Calculated properties

A C_i center in Ni6Ge2Si (P-62m, no. 189) was studied in r2SCAN, where its binding energy of an extra carbon atom to the host lattice equals -3.08 eV, its partial atomic volume of a single added C atom equals 9.5 Å3 and its net spin moment change of the simulation cell after inserting one carbon atom equals 0.00 μ_B.
Within r2SCAN, a C_i center in Ni31Si12 (nickel silicide) (P321, no. 150) is found to have a binding energy of an extra carbon atom to the host lattice of -1.67 eV, a partial atomic volume of a single added C atom of 7.9 Å3 and a net spin moment change of the simulation cell after inserting one carbon atom of 0.00 μ_B.
Within r2SCAN, a C_i center in TiNi12Si3 (titanium nickel silicide) (Im-3m, no. 229) is found to have a binding energy of an extra carbon atom to the host lattice of -1.76 eV, a partial atomic volume of a single added C atom of 8.7 Å3 and a net spin moment change of the simulation cell after inserting one carbon atom of 0.00 μ_B.